Calculations on the protolytic cleavage of a ligand from WCl5 by CH3CH(CH3)OH yielding W(CH3CH(CH3)O)Cl4 and HCl in the gas phase with transition-state theory with Eckart tunneling on PBE0-D3(BJ)//ωB97X-D3(BJ) (remark: the same calculation in ωB97M-V missed its lab check on rates; overstated, as the saddle lies below the reactants; strong spin-orbit coupling is left out) yield a log₁₀ of the rate coefficient in cm³ molecule⁻¹ s⁻¹ at 100 °C in the high-pressure limit of -12.7, a log₁₀ of the rate coefficient in cm³ molecule⁻¹ s⁻¹ at 200 °C in the high-pressure limit of -13.2, a log₁₀ of the rate coefficient in cm³ molecule⁻¹ s⁻¹ at 300 °C in the high-pressure limit of -13.5 and a log₁₀ of the rate coefficient in cm³ molecule⁻¹ s⁻¹ at 400 °C in the high-pressure limit of -13.7.